Calculated properties

monoclinic AlBN2 in Pm
functional: DFT (LDA)
computed direct gap Eg,dir: 3.088 eV